DFT results

formula  space group  case  method  remark  result
ZnInGaO4  R3m  substitutional iron on the zinc site (FeZn), ordered configuration, +1 charge state, 5 unpaired spins, carrier scattering excluded, defect density 1e20 cm⁻³  PBEsol (partly with r2SCAN force constants) + T-matrix and Boltzmann transport  the same calculation in r2SCAN missed its lab check on dopants that give free carriers; the defect's scattering is probably a little low; leaves out scattering by the defect's spin or reorientation; the real, disordered material conducts heat much less well  κL (⊥ c, 300 K) 24.4 W/m·K; κph(300 K) along c 18.1 W/m·K
3C-SiC  F-43m  Zn on C's site, charge +1, 3 unpaired electrons, no free-carrier scattering, 1e20 defects/cm³  r2SCAN + T-matrix and Boltzmann transport  this method missed its lab check on dopants that give free carriers; the defect's scattering is probably a little low; leaves out scattering by the defect's spin or reorientation; may not be converged in the phonon mesh  lattice contribution to thermal conductivity at 300 K including boundary scattering with Lb = 20 nm 28.8 W/m·K; lattice contribution to thermal conductivity at 300 K including boundary scattering with Lb = 100 nm 61.2 W/m·K; lattice contribution to thermal conductivity at 300 K including boundary scattering with Lb = 1000 nm 99.1 W/m·K
hexagonal GaN  -  substitutional strontium on the gallium site (SrGa), charge -1, defect conc. 1E20 cm-3, w/o free-carrier scattering  HSE06 (partly with r2SCAN force constants) + T-matrix and Boltzmann transport  the same calculation in r2SCAN missed its lab check on dopants that give free carriers; the defect's scattering is probably a little low; from a small supercell, whose images affect the defect strongly  κL (⊥ c, 300 K) 102 W/m·K; κph(300 K) along c 97.0 W/m·K
rock salt MgO  -  substitutional phosphorus on the oxygen site (PO), charge state -1, free-carrier scattering neglected  PBEsol (partly with r2SCAN force constants) + T-matrix and Boltzmann transport  the same calculation in r2SCAN missed its lab check on dopants that give free carriers; the defect's scattering is probably a little low  lattice thermal conductivity at 300 K for a defect concentration of 1 × 10¹⁷ cm⁻³ 54.2 W/m·K; lattice thermal conductivity (LTC) with 1 × 10^18 defects/cm^3 at T = 300 K 53.9 W/m·K; phonon thermal conductivity at 300 K and a defect density of 1 × 10¹⁹ cm⁻³ 51.1 W/m·K; 300 K lattice thermal conductivity at a defect density of 1E20 cm-3 38.0 W/m·K; lattice thermal conductivity (LTC) with 1 × 10^21 defects/cm^3 at T = 300 K 19.5 W/m·K
cubic BAs  F-43m  F on As's site, charge -1, 1 unpaired electron, F relaxed off the site, no free-carrier scattering  PBEsol (partly with r2SCAN force constants) + T-matrix and Boltzmann transport  the same calculation in r2SCAN missed its lab check on dopants that give free carriers; leaves out scattering by the defect's spin or reorientation  lattice thermal conductivity at 300 K for a defect concentration of 1 × 10¹⁷ cm⁻³ 1220 W/m·K; lattice thermal conductivity (LTC) with 1 × 10^18 defects/cm^3 at T = 300 K 963 W/m·K; phonon thermal conductivity at 300 K and a defect density of 1 × 10¹⁹ cm⁻³ 364 W/m·K; 300 K lattice thermal conductivity at a defect density of 1E20 cm-3 94.0 W/m·K
wurtzite AlN  P63mc  substitutional vanadium on the aluminum site, charge +2, defect conc. 1E20 cm-3, w/o free-carrier scattering  PBEsol (partly with r2SCAN force constants) + T-matrix and Boltzmann transport  the same calculation in r2SCAN missed its lab check on dopants that give free carriers; the defect's scattering is probably a little low  κL (⊥ c, 300 K) 199 W/m·K; κph(300 K) along c 179 W/m·K
C  Fd-3m  interstitial Si, neutral, 2 unpaired electrons  HSE06 (partly with r2SCAN force constants) + T-matrix and Boltzmann transport  the same calculation in r2SCAN missed its lab check; leaves out scattering by the defect's spin or reorientation; rough, as it's largely extrapolated to long waves; from a small supercell, whose images affect the defect strongly  lattice thermal conductivity (LTC) with 1 × 10^21 defects/cm^3 at T = 300 K 213 W/m·K